{"compound": "Mo3VN4", "space_group": "#187", "system": "neutral nitrogen monovacancy (next to 3 Mo and 3 V), calculated in a cell of 32 atoms", "method": "DFT (PBEsol)", "density of states within about 0.4 eV of the Fermi level [states/eV per atom]": 0.423}
{"compound": "BaPtTe", "space_group": "P63/mmc", "system": "(11-20) surface, 6.9 Å film", "method": "DFT (r2SCAN)", "ionization potential [eV]": 3.63}
{"compound": "Al2MgSe4", "space_group": "#121", "method": "DFT (r2SCAN)", "mean electron mass [electron masses]": 0.22}
{"compound": "PbSrCu2Lu2Se6", "space_group": "#38", "method": "DFT (r2SCAN)", "remark": "doubtful", "mean electron mass [electron masses]": 0.62}